Simulation summary

formula & symmetry & case & theory & result \\
\hline
VW3CN3 & Amm2 & on the lattice of NbW3CN3 & r²SCAN & density of states within about 0.2 eV of the Fermi level 0.441 states/eV per atom \\
cubic Os3Al & Fm-3m & - & revTPSS & density of states within about 0.2 eV of the Fermi level 1.024 states/eV per atom; mean Fermi velocity 2.543 10⁵ m/s \\
cubic NbPtAg4 & F-43m & lattice fixed to that of NbPtCu4 & HSE06 & density of states within about 0.2 eV of the Fermi level 0.454 states/eV per atom \\
cubic TiTaNbIr & F-43m & (001) biaxial strain, ε = -0.5% & LDA & density of states within about 0.2 eV of the Fermi level 0.748 states/eV per atom; mean Fermi velocity 3.681 10⁵ m/s \\